Crystal	Space group	System	Functional	Remark	Result	experimental value
CGeSi10	Cm	-	PET-OMat-S (machine-learned potential)	-	lowest zone-centre optic mode frequency (negative when imaginary) 93.07 cm⁻¹	-
CdHg2SeTe2	P3m1	-	PET-MAD-S 1.6 (machine-learned potential)	-	lowest zone-centre optic mode frequency (negative when imaginary) 14.90 cm⁻¹	-
CaAl2HfO6	R32	-	MACE-MPA-0 (machine-learned potential)	-	lowest zone-centre optic mode frequency (negative when imaginary) -208.5 cm⁻¹	-
calcite-type scandium borate	-	-	CHGNet 0.3.0 (machine-learned potential)	-	lowest zone-centre optic mode frequency (negative when imaginary) 141.8 cm⁻¹	-
Ta2ZnSi	Pmmm	-	GGA-PBE	-	lowest zone-centre optic mode frequency (negative when imaginary) -45.68 cm⁻¹	-
La2CdGe	Amm2	-	PET-OMAD-S (machine-learned potential)	-	lowest zone-centre optic mode frequency (negative when imaginary) 44.04 cm⁻¹	-
cubic cesium lead trifluoride	Pm-3m	(001) plane strained biaxially by -0.75%	GGA-PBE	doubtful	lowest zone-centre optic mode frequency (negative when imaginary) -37.71 cm⁻¹	-
YGa4N5	C2/m	-	MACE-MPA-0 (machine-learned potential)	-	lowest zone-centre optic mode frequency (negative when imaginary) -145.5 cm⁻¹	-
InAl3O6	R3	-	SevenNet-0 (machine-learned potential)	-	lowest zone-centre optic mode frequency (negative when imaginary) 164.8 cm⁻¹	-
Ag2InSn	P-6m2	-	PET-MAD-S 1.6 (machine-learned potential)	-	lowest zone-centre optic mode frequency (negative when imaginary) 40.76 cm⁻¹	-
GeSiN2O	Cm	-	r²SCAN	-	lowest zone-centre optic mode frequency (negative when imaginary) 216.2 cm⁻¹	-
L12 AuCu3	Pm-3m	under uniaxial strain of +1% in the [001] direction	CHGNet 0.3.0 (machine-learned potential)	-	lowest zone-centre optic mode frequency (negative when imaginary) 84.53 cm⁻¹	-
In4SbP3	P-43m	-	LDA	doubtful	lowest zone-centre optic mode frequency (negative when imaginary) 52.73 cm⁻¹	-
Al2SeS	R3m	-	SevenNet-0+D3(BJ) (machine-learned potential)	-	lowest zone-centre optic mode frequency (negative when imaginary) 49.02 cm⁻¹	-
ordered Cd0.75Zn0.25S0.75Se0.25	R3m	(10-10) plane strained biaxially by +1.6%	PET-OMat-S+D3(BJ) (machine-learned potential)	-	lowest zone-centre optic mode frequency (negative when imaginary) 47.72 cm⁻¹	-
Be2C	Fm-3m	+2.4% biaxial strain in the (110) plane	GGA-PBEsol	-	lowest zone-centre optic mode frequency (negative when imaginary) 557.4 cm⁻¹; mean clamped-ion dielectric constant 7.135; polarization-averaged long-wavelength refractive index 2.671	unstrained Be2C (Fm-3m): refractive index = 2.635